WCl3 on W(110) by rev-vdW-DF2 (remark: some starts fell apart, so it may be short-lived) -> d_min(W_ads-W_surf) 2.54 angstrom, shortest adsorbate-to-substrate Cl–W bond distance 2.44 angstrom, longest W-Cl bond length in the adsorbate 2.43 angstrom